DFT results

interstitial H near the interface of HfO2/SiO2 on Si0.75Ge0.25(001) strained to Si, 0.6 Å into the amorphous SiO2 from interface 4, the lower (001) face of Si0.75Ge0.25 against SiO2, bonded to 2 Si at charge +1, bonded to 1 Si at charge -1 | HSE06 hybrid DFT (remark: one site in one model; this method missed its lab check) | 73Ge isotropic hyperfine interaction at the main spin-bearing atom, charge state 0 -110.5 MHz